Simulation summary

transition-state theory on rev-vdW-DF2//r2SCAN+rVV10 run on a-Al2O3 slab with 7.2 surface OH per nm², WCl5 adsorbed on a full inhibitor layer of acetic acid (bound by AcOH + OH* → C2H3O2* + H2O; 5.4 per nm²), surface cell area 1.11 nm² (remark: not checked against measurements; one patch of a glass that a learned potential made; the reference layer relaxed to a lower form; the slab has a lower form; with estimated vibrations) finished: Arrhenius activation energy of molecular desorption (400 °C) = 0.93 eV, log10 of the rate constant of molecular desorption in s⁻¹ (250 °C) = 9.1, log10 of the rate constant of molecular desorption in s⁻¹ (400 °C) = 11.2, log10 of the rate constant of molecular desorption in s⁻¹ (550 °C) = 12.4
transition-state theory on r2SCAN+rVV10 run on clean (0001) facet of Ru, bis(diethylamino)silane adsorbed on a full inhibitor layer of aniline (bound by aniline → C6H6N* + ½ H2; 1.9 per nm²), surface cell area 1.57 nm² (remark: not checked against measurements; with estimated vibrations) finished: Arrhenius activation energy of molecular desorption (250 °C) = 2.46 eV, log10 of the prefactor of molecular desorption in s⁻¹ (250 °C) = 20.5, log10 of the rate constant of molecular desorption in s⁻¹ (150 °C) = -8.8, log10 of the rate constant of molecular desorption in s⁻¹ (250 °C) = -3.2, log10 of the rate constant of molecular desorption in s⁻¹ (350 °C) = 0.6
transition-state theory on optB88-vdW//r2SCAN+rVV10 run on clean (110) facet of W, bis(ethylbenzene)molybdenum adsorbed on a full inhibitor layer of bis(dimethylamino)dimethylsilane (bound by SiMe2(NMe2)2 → SiC4H12N* + C2H6N*; 1.3 per nm²), surface cell area 1.48 nm² (remark: not checked against measurements; a structure isn't fully relaxed; with estimated vibrations) finished: Arrhenius activation energy of molecular desorption (250 °C) = 0.87 eV, log10 of the rate constant of molecular desorption in s⁻¹ (150 °C) = 8.1, log10 of the rate constant of molecular desorption in s⁻¹ (250 °C) = 10.1, log10 of the rate constant of molecular desorption in s⁻¹ (350 °C) = 11.4
transition-state theory on rev-vdW-DF2//r2SCAN+rVV10 run on a-HfO2 slab with 6.7 surface OH per nm², hexanethiol adsorbed, surface cell area 1.19 nm² (remark: not checked against measurements; one patch of a glass that a learned potential made) finished: Arrhenius activation energy of molecular desorption (250 °C) = 0.97 eV, log10 of the rate constant of molecular desorption in s⁻¹ (150 °C) = 6.6, log10 of the rate constant of molecular desorption in s⁻¹ (250 °C) = 8.8, log10 of the rate constant of molecular desorption in s⁻¹ (350 °C) = 10.3, log10 of the rate constant of molecular desorption in s⁻¹ (450 °C) = 11.3
transition-state theory on r2SCAN+rVV10 run on bare Mo(110), 1,3-dimethylimidazol-2-ylidene adsorbed, 1.12 nm² cell finished: Arrhenius activation energy of molecular desorption (250 °C) = 3.66 eV, log10 of the prefactor of molecular desorption in s⁻¹ (250 °C) = 19.2, log10 of the rate constant of molecular desorption in s⁻¹ (150 °C) = -24.4, log10 of the rate constant of molecular desorption in s⁻¹ (250 °C) = -16.1, log10 of the rate constant of molecular desorption in s⁻¹ (350 °C) = -10.4, log10 of the rate constant of molecular desorption in s⁻¹ (450 °C) = -6.4
transition-state theory on HSE06-D3(BJ)//r2SCAN+rVV10 run on a-SiO2 slab with 4.1 surface OH per nm², MoO2Cl2 adsorbed on a full inhibitor layer of butylphosphonic acid (bound by BuPO3H2 + OH* → PC4H10O3* + H2O; 3.4 per nm²), surface cell area 1.45 nm² (remark: not checked against measurements; one patch of a glass that a learned potential made; the slab has a lower form; with estimated vibrations) finished: Arrhenius activation energy of molecular desorption (400 °C) = 0.76 eV, log10 of the rate constant of molecular desorption in s⁻¹ (250 °C) = 9.9, log10 of the rate constant of molecular desorption in s⁻¹ (400 °C) = 11.6, log10 of the rate constant of molecular desorption in s⁻¹ (550 °C) = 12.6
transition-state theory on optB88-vdW//r2SCAN+rVV10 run on a-Si3N4 with an areal density of 4.3 per nm² for NH2 and 4.3 per nm² for NH, diethyl sulfide adsorbed, surface cell area 1.16 nm² (remark: not checked against measurements; one patch of a glass that a learned potential made; the slab has a lower form) finished: Arrhenius activation energy of molecular desorption (250 °C) = 0.65 eV, log10 of the rate constant of molecular desorption in s⁻¹ (150 °C) = 8.4, log10 of the rate constant of molecular desorption in s⁻¹ (250 °C) = 10.0, log10 of the rate constant of molecular desorption in s⁻¹ (350 °C) = 11.0, log10 of the rate constant of molecular desorption in s⁻¹ (450 °C) = 11.6
transition-state theory on r2SCAN+rVV10 run on amorphous TiO2 with 4.1 OH per nm², tricarbonyl(trimethylenemethane)ruthenium adsorbed on a full inhibitor layer of bis(dimethylamino)dimethylsilane (bound by SiMe2(NMe2)2 + H* → SiC4H12N* + C2H7N; 2.0 per nm²), 1.46 nm² cell (remark: not checked against measurements; one patch of a glass that a learned potential made; with estimated vibrations) finished: Arrhenius activation energy of molecular desorption (250 °C) = 0.50 eV, log10 of the prefactor of molecular desorption in s⁻¹ (250 °C) = 17.6, log10 of the rate constant of molecular desorption in s⁻¹ (150 °C) = 11.5, log10 of the rate constant of molecular desorption in s⁻¹ (250 °C) = 12.7
transition-state theory on r2SCAN+rVV10 run on pristine (100) surface of TiN, tricarbonyl(2,3-dimethylbutadiene)ruthenium adsorbed on a full inhibitor layer of bis(dimethylamino)dimethylsilane (bound by SiMe2(NMe2)2 → SiC4H12N* + C2H6N*; 1.1 per nm²), less one molecule per cell,, surface cell area 1.78 nm² (remark: not checked against measurements; with estimated vibrations) finished: Arrhenius activation energy of molecular desorption (250 °C) = 1.71 eV, log10 of the prefactor of molecular desorption in s⁻¹ (250 °C) = 20.4, log10 of the rate constant of molecular desorption in s⁻¹ (150 °C) = 0.1, log10 of the rate constant of molecular desorption in s⁻¹ (250 °C) = 4.0, log10 of the rate constant of molecular desorption in s⁻¹ (350 °C) = 6.6
transition-state theory on optB88-vdW//r2SCAN+rVV10 run on bare Cu(111), H2O adsorbed on a full inhibitor layer of HCOOH (bound by HCOOH → CHO2* + ½ H2; 6.7 per nm²), 1.48 nm² cell (remark: r2SCAN+rVV10 missed its lab check on layers' densities and losses; includes a rearrangement of the surface) finished: Arrhenius activation energy of molecular desorption (250 °C) = 0.51 eV, log10 of the rate constant of molecular desorption in s⁻¹ (150 °C) = 11.0, log10 of the rate constant of molecular desorption in s⁻¹ (250 °C) = 12.2, log10 of the rate constant of molecular desorption in s⁻¹ (350 °C) = 13.0